| crystal | symmetry | case | method | remark | result |
|---|---|---|---|---|---|
| step CH3NH* → CH3* + NH* on the (001) surface of η2-CuAl (b < c < a) with Al/Cu termination | - | - | r²SCAN+rVV10//rev-vdW-DF2 | the same calculation in rev-vdW-DF2 missed its lab check | forward barrier Ea,fwd, referenced to the adsorbed reactant 2.39 eV |
| clean monoclinic ZrO2(001) | - | ordered monolayer of the alcohol C18H38O (R-OH → RO* + H*, R = octadecyl, H* on a surface anion), Γ = 3.73 molecules nm⁻², 1/cell | rev-vdW-DF2 | this kind of calculation missed its lab check; such changes were mostly too negative; the surface may rebuild to a lower form | coating-induced vacuum level shift without band bending -1.34 eV |
| Mg-substituted GaAlAs2 (P-4m2, 6.25% of Ga atoms replaced, dopant density 6.8×10²⁰ cm⁻³) | - | chemically ordered alloy, periodic neutral impurities, r2SCAN lattice of the undoped host, spin-orbit coupling neglected | LAK on r²SCAN geometries | not checked against measurements | shift of the valence band maximum on doping, referenced to the host atomic cores 0.059 eV; valence-band-edge spectral weight after doping 97 %; Mg contribution to the valence band maximum 0.5 %; energy shift of the bottom of the conduction band on doping, with the cores of the host atoms lined up 0.062 eV; band-unfolding weight of the CBM state 82 %; fraction of the conduction band edge state on magnesium 0.1 % |
| NiAl(100) slab with one Ir atom substituted at the Ni site 1.4 Å below its Al-terminated surface | - | - | r²SCAN+rVV10 on rescaled rev-vdW-DF2 geometries | the same calculation in rev-vdW-DF2 missed its lab check on pure metals; the clean slab may be magnetic | Ir-for-Ni substitutional energy E_subst (reference states: pure solid Ir, pure ferromagnetic solid Ni) -0.69 eV |
| H interstitial in amorphous Sn-Zn-O (Sn:Zn = 1:2) | - | S4 (154-atom structural model) | HSE06 + transition-state theory with r²SCAN prefactors | a learned potential made the glass; the activation energy is too high, to judge by measurements on In-Ga-Zn oxides | Ea of defect diffusion in charge state +1, 100–400 °C 1.01 eV; log10 of the diffusion pre-exponential factor D0 in cm²/s, charge state +1, 100 to 400 °C -2.2 |
| zircon-type HfO4Si | - | Y substitutional on Hf neighboring an interstitial H atom, charge -1, spin 1/2, about C1 symmetry, nucleus: Y with 8 O at 2.22 to 2.41 Å and 1 H at 2.71 Å, part of the defect, 2.71 Å from the atom with the most spin | HSE06 hybrid DFT | this charge is never the stable one; the isotropic part lacks core polarization | A_iso(⁸⁹Y) 2.57 MHz; axial component b of the ⁸⁹Y hyperfine tensor (where A∥ = a + 2b) 0.03 MHz |
| amorphous indium-gallium oxide (2:1 In:Ga) | - | O atom (neighbours Ga at 2.07 Å (which has 5 O), In at 2.15 Å (6 O), In at 2.23 Å (5 O), In at 2.30 Å (6 O)), no defects, quench #5 | LAK ΔSCF on r²SCAN geometries | not checked against measurements; a learned potential made the glass | ΔBE(O 1s) relative to the O mean in the defect-free film 0.20 eV |
| aqueous cleavage of the Si-Si bond of SiH2-Si on an edge of a ten-atom silicon cage capped with H, as on a (100) face (a cluster model of silicon), by HF with H3O⁺ | - | reactants plus 3 explicit H2O, preformed etchant complex conc. 1 M, direct non-adduct route | ωB97M-V/SMD//B3LYP-D4 | this method missed its lab check; the change with temperature is unreliable | activation free energy at 80 °C (largest rise from the reactants or any earlier minimum) 139.2 kJ mol⁻¹; log10 of the pseudo-first-order Eyring rate constant per bond in s⁻¹ at 80 °C and 1 mol/L preassociated etchant -7.7 |
| Re | P63/mmc | interstitial F atom, ground-state site, F–Re coordination number 4, fluorine uptake from HF with H2 evolution | r2SCAN meta-GGA | not checked against measurements | energy of solution ΔE_sol (ZPE not included) 4.57 eV; dissolution energy including zero-point vibrational energy 4.56 eV |
| normal spinel Al2MgO4 | - | Ba substitutional on Al | DD-RSH-CAM | - | minimum Ba–O interatomic distance in charge state -1 2.39 angstrom; off-center displacement of Ba (charge state -1) 0.05 angstrom |
| gas-phase ligand exchange Mo(CH2CHCH2)Cp(CO)2 + SiH3N(CH3)2 → Mo(N(CH3)2)Cp(CO)2 + SiH3CH2CHCH2 | - | - | PBE0-D3(BJ)//ωB97X-D3(BJ) | not checked against measurements | heat of reaction ΔH at 298 K 94.4 kJ mol⁻¹ |
| antipolar orthorhombic (Pbca) Hf0.75Zr0.25O2 doped with 6.25 cat.% Ge | - | stress-free, Hf23Zr7Ge2O64 SQS supercell, one configuration | r2SCAN meta-GGA | not checked against measurements | total energy difference with respect to the polar Pca2_1 polymorph 13.6 meV per formula unit |
| diamond(100)-(2×1), with one H on each dimer atom | - | etch step H(g) → H (on its neighbour C), with the surface's C-C parted (the first reaction of H• near the C-C back bond of (*C)2(*CH)CH), 1.01 nm² cell | RPBE//r²SCAN+rVV10 | r2SCAN+rVV10 missed its lab check on barriers; another bond may react more easily; semilocal DFT tends to lower or remove radicals' barriers | activation energy Ea, referenced to the adsorbed state 1.52 eV; energy of the TS referenced to the separated reactants 1.61 eV; energy barrier for the back reaction 0.78 eV; Ea,overall (largest rise from any state to a later one) 1.61 eV |
| clean Ru(0001) surface | - | band of the skeletal bend at Ru bonded to C and 9 Ru (mixed with the skeletal bend at CH bonded to two C, Pt and Ru; skeletal bend at C bonded to three C and Pt; one mode per cell) at the reacting site after the step Pt(MeCp)Me3 → C9H15Pt* + H* (Pt(MeCp)Me3 dissociates at a C-H bond of the ring's methyl), 1.0 nm² per periodic cell | r²SCAN+rVV10 | not checked against measurements; the product may have lower forms | IR band intensity per simulation cell (electric field along the surface normal) 3.4 km/mol |
| amorphous Al2O3 with no surface termination | - | recoil ejection of Al from the surface, Al atom 1.23 Å below the topmost atom, with 4 Al-O bonds to the surface, 19.55 eV recoil along the outward surface normal, 1.11 nm² cell, 0 K, single trajectory | r²SCAN molecular dynamics | a learned potential made the glass | Al restoring force (t = 41.75 fs) 1.96 eV/Å; Al restoring force (t = 49.37 fs) 1.59 eV/Å; Al restoring force (t = 59.38 fs) 1.23 eV/Å; Al restoring force (t = 70.33 fs) 0.89 eV/Å; Al restoring force (t = 80.11 fs) 0.56 eV/Å |
| elementary step SiF2I2* + * → SiFI2* + F* on Mo5Si3(110) with Si termination | - | - | harmonic transition-state theory on optB88-vdW//rev-vdW-DF2 | the same calculation in rev-vdW-DF2 missed its lab check on barriers; the path may rise further; only an estimate, as no saddle converged | log10 of the forward rate constant in s⁻¹ at 200 °C 11.6; log10 of the forward rate constant in s⁻¹ at 300 °C 11.7; log10 of the forward rate constant in s⁻¹ at 400 °C 11.8; log10 of the backward rate constant in site⁻¹ s⁻¹ at 300 °C and unit coverages 4.3; log10 of the reactive uptake coefficient per gas-surface collision at T = 300 °C -0.4 |
| Si2V | P6222 | He hopping between interstitial positions | PBEsol on rescaled r²SCAN geometries | not checked against measurements; reaching this path from the most stable site may cost more | migration barrier for 3D diffusion without ZPE correction 0.34 eV; migration energy Em for three-dimensional diffusion including r2SCAN ZPE 0.31 eV |
| freestanding (101)-oriented tetragonal ZrO2 (P42/nmc) thin film with a thickness of 6 cation layers | - | 1 silicon in place of zirconium per 91 Å² cell, second cation layer, clean surfaces, 1×2, Miller indices from a 3.6×3.6×5.2 Å cell | one-shot HSE06 on r²SCAN+rVV10 orbitals and geometries | not checked against measurements | Si incorporation energy with uptake of α-cristobalite SiO2 and release of monoclinic ZrO2 0.721 eV per Si |
| amorphous In-Ga-Zn oxide (In:Ga:Zn = 2:1:3) | - | O atom (bonded to 1 In and 3 Zn; 3.95 Å from the defect) at an O vacancy holding two H (charge 0; as two H on metals; the missing O was bonded to 3 In and 1 Zn; nearest metals In at 2.0 Å, Zn at 2.3 Å, In at 2.5 Å, In at 2.5 Å and Zn at 2.6 Å) | LAK on r²SCAN geometries | such values missed their lab check; a learned potential made the glass | C_Q (e²qQ/h) of ¹⁷O -2.71 MHz |
| α-cristobalite SiO2(101) with 4.9 single silanols per nm² | - | C atom (in C10H10O3Sc; bonded to H and 2 C; C-C 1.35 to 1.47 Å) of the adsorbed product of the step O-Sc(C5H5)2* + O3 → O-Sc(C5H5)(C5H5O3)* (earlier: ScCp3 binds at O-H and loses Cp as CpH), coverage 0.61 per nm² | r²SCAN ΔSCF on r²SCAN+rVV10 geometries | not checked against measurements; the product may have lower forms | core-level C 1s binding-energy shift (relative to C bonded to H, 2 C and Sc in gaseous ScCp3) 0.28 eV; initial-state part of the C 1s shift (relative to C bonded to H, 2 C and Sc in gaseous ScCp3) 0.57 eV; final-state (screening) part of the C 1s shift (relative to C bonded to H, 2 C and Sc in gaseous ScCp3) -0.29 eV |
| w-AlN | - | Au substitutional on Al, charge 0, spin 1, about C1 symmetry, nucleus: Au with 4 N at 2.11 to 2.18 Å, part of the defect and with the most spin | HSE06 hybrid DFT | - | Voronoi atomic spin population ρ 0.627 electrons; s-projected spin magnetization within the atom's PAW sphere -0.019 electrons; spin-up minus spin-down p occupation in the atom's PAW sphere 0.082 electrons; integrated d spin density inside the atomic PAW sphere 0.524 electrons |
| amorphous indium gallium zinc oxide with an atomic ratio of In:Ga:Zn = 2:3:1 | - | O atom (neighbours Ga at 1.86 Å (which has 4 O), Ga at 1.95 Å (5 O), In at 2.16 Å (4 O); 3.64 Å from the defect) at interstitial H (charge -1; as H on metal; nearest metals In at 1.7 Å, Zn at 2.7 Å, Zn at 2.9 Å, Ga at 3.3 Å and Ga at 3.8 Å) | HSE06 ΔSCF on r²SCAN geometries | not checked against measurements; a learned potential made the glass; usually not the lowest form at this charge; includes a lasting rearrangement of the glass; without the cell's charged background, about 0.2 eV higher per unit of positive charge | ΔBE(O 1s) relative to the O mean in the defect-free film 0.34 eV |
| reaction Ni(iPr-amd)2* + H* → Ni(iPr-amd)* + HiPr-amd* on Ni/Si-terminated NiSi(010) (axes b < a < c) | - | HiPr-amd: N,N'-diisopropylacetamidine, iPr-amd: N,N'-diisopropylacetamidinate | harmonic transition-state theory on RPBE//rev-vdW-DF2 | the barrier may be far too high, as the path may not begin at the reactant's lowest pose; may include a sideways shift of the top layer, which this method favours; only an estimate, as no saddle converged | log10 of the backward rate constant in site⁻¹ s⁻¹ at 300 °C and unit coverages -25.8 |
| HfO2 | Pca21 | C on O's site next to interstitial H, charge 0, spin 1/2, on the O site with 3 Hf at a mean 2.10 Å, about C1 symmetry, nucleus: O with 3 Hf at 2.04 to 2.19 Å, 2.62 Å from the atom with the most spin | r²SCAN on HSE06 geometries | this charge is never the stable one; the electron may be partly the host's own; in a test radical the isotropic part was over 25% off the all-electron value | ¹⁷O A_iso -24.0 MHz; anisotropic ¹⁷O hyperfine coupling constant b (A∥ = a + 2b) -9.77 MHz |